Compound; Symmetry; Functional; E_f [eV per atom]; experimental value
Ti4C3; C2/m; DFT (r2SCAN); -0.8; -
Li3Mg5GeSb3; R3m; DFT (r2SCAN); -0.6; -
AgSbBr4; C2/c, No. 15; r²SCAN+rVV10; -0.6; -
half-Heusler RuNbSb; F-43m, No. 216; r²SCAN+rVV10; -0.5; -
sodium gadolinium sulfide (NaGdS2); R-3m, No. 166; DFT (r2SCAN); -2.1; -
ScBC; P63/mmc; DFT (r2SCAN); -0.6; -
Ti3Hf; P63/mmc, No. 194; DFT-PBEsol; 0.0; -
AuLaS2; Pnnm, No. 58; DFT (r2SCAN); -1.6; -
molybdenum mononitride (MoN); P63/mmc, No. 194; DFT-PBEsol; -0.6; MoN (phase not stated): formation enthalpy = -17 kcal/mol
Nb8LuGd7O32; C2, No. 5; DFT (r2SCAN); -3.4; -
BiTaO4; Pnna; r²SCAN0; -2.4; -
In2MgGeN4; I-42m, No. 121; DFT (r2SCAN); -0.4; -
Ta2V3Ru; P-3m1; r²SCAN+rVV10; -0.2; -
ZnCu2SiTe2S2; Fmm2, No. 42; r²SCAN+rVV10; -0.4; -
Mg(BF4)F; C2/c; DFT (r2SCAN); -3.4; -
BeCa3ON2; P4/mmm, No. 123; hybrid DFT (HSE06); -1.5; -
Y2ZrO5; Cmcm; DFT (r2SCAN); -3.8; -
AsS2; C2/m, No. 12; optB86b-vdW; -0.1; -
GaPtGe; F-43m, No. 216; DFT (r2SCAN); -0.5; -
WRb2F6; P-3m1, No. 164; DFT (r2SCAN); -2.9; -
Hf3N; R-3c; r²SCAN+rVV10; -1.1; -
Ba3O2; I41md, No. 109; r²SCAN+rVV10; -2.2; -
InCsP2S7; C2, No. 5; hybrid DFT (HSE06); -0.6; -
MoCaO3; Pnma, No. 62; DFT (r2SCAN); -2.6; formation enthalpy = -296 kcal/mol (298 K)
Y2Na2B2TeO10; P21/c, No. 14; r²SCAN+rVV10; -2.7; -
Zr5Si4; P41212, No. 92; DFT-PBEsol; -1.0; formation enthalpy = -195.3 kcal/mol, or -0.941 eV/atom (298 K)
AlAuY; Pnma, No. 62; DFT (r2SCAN); -0.9; -
Ca2AsI; R-3m, No. 166; r²SCAN+rVV10; -1.7; -
Ruddlesden-Popper Ti2Ca3O7; -; DFT (r2SCAN); -3.4; formation enthalpy = -3950.5 kJ/mol (298 K)
ScHBr2; P63/mmc, No. 194; rev-vdW-DF2; -1.4; -
VTiC; I-42d, No. 122; DFT (r2SCAN); -0.6; -
germanium dioxide (GeO2); C2/m, No. 12; r²SCAN+U; -1.9; GeO2 (hexagonal, P3121): formation enthalpy = -551 kJ/mol (298 K)